DFT results

According to PBEsol, the band of the O-H stretch of hydrogen-bonded OH bonded to Si (the lower in wavenumber of 2 such; one mode per cell) at the reacting site after the step O-H* + SiMe3(NC4H8) → O-SiMe2(NC4H8)* + CH4 on α-cristobalite SiO2(101) surface with 4.9 single silanol groups per nm² (1.6 nm² supercell) (remark: not checked against measurements; the product may have lower forms; rough, from few k-points) has an infrared band strength per cell, summed over the two in-plane axes of 1300 km/mol.